Crystal, Symmetry, System, Method, Remark, Result
tetragonal Nb4VRu, No. 123, "(110)-oriented surface, t_film = 11.2 Å", r²SCAN+SOC, doubtful, DOS within ~0.2 eV of EF 0.957 states/eV per atom
orthorhombic BiSb3Te6, No. 44, "(010)-oriented surface, t_film = 12.6 Å", GGA-PBEsol, -, DOS within ~0.2 eV of EF 0.205 states/eV per atom
PbS2, -, "(010) film, about 10 Å thick, with Mn for the outermost Pb", rMS-RPBEl, -, DOS within ~0.2 eV of EF 0.094 states/eV per atom; spin polarization ratio near the Fermi energy -9.71 %; largest atomic spin magnetic moment 4.450 Bohr magnetons
orthorhombic BaPtZn3, No. 36, "(010)-oriented surface, t_film = 18.0 Å", r²SCAN, -, DOS within ~0.2 eV of EF 0.465 states/eV per atom
tetragonal ordered Hf0.5Ti1.5Cu, No. 99, "(110)-oriented surface, t_film = 4.2 Å", HSE, -, DOS within ~0.2 eV of EF 0.998 states/eV per atom
Cu2Zn3, Fdd2, "(100) surface, 8.7 Å film", r²SCAN, -, DOS within ~0.2 eV of EF 0.298 states/eV per atom
ZrIn2, -, "(001) film, roughly 14 Å in thickness, outermost In sites occupied by Al", LDA (VWN), -, DOS within ~0.2 eV of EF 0.416 states/eV per atom
InSn2, I4/mmm, "(001) surface, 7.4 Å film", r²SCAN+rVV10+SOC, doubtful, DOS within ~0.2 eV of EF 0.674 states/eV per atom
BaPdSn, P213, "(001) surface, 3.5 Å film", GGA-PBEsol, doubtful, DOS within ~0.2 eV of EF 0.930 states/eV per atom
Mg3Ga, -, "(111) film, roughly 12 Å in thickness, outermost Ga sites occupied by In", SCAN+rVV10, doubtful, DOS within ~0.2 eV of EF 0.377 states/eV per atom
orthorhombic PtPd5GeSi2, No. 38, "(010)-oriented surface, t_film = 16.7 Å", r²SCAN+SOC, -, DOS within ~0.2 eV of EF 0.208 states/eV per atom
tetragonal LaPtAs, No. 109, "(110)-oriented surface, t_film = 8.9 Å", GGA-PBEsol, -, DOS within ~0.2 eV of EF 0.346 states/eV per atom